Simulation summary

## Sn3MnLi2O8 (No. 14)
r2SCAN+U results
crystallographic density Dx: 5.30 g cm⁻³
energy relative to competing phases: 68 meV/atom

## CsV2AsO8 (P-3)
r2SCAN results
crystallographic density Dx: 3.76 g cm⁻³
energy relative to competing phases: 14 meV/atom
cohesive energy Ec: 5.13 eV/atom

## LaLiS2 (No. 19)
r2SCAN results
crystallographic density Dx: 3.57 g cm⁻³
cohesive energy Ec: 4.93 eV/atom

## C2N2S (No. 64)
r2SCAN+D4 results
crystallographic density Dx: 1.42 g cm⁻³
energy relative to competing phases: 670 meV/atom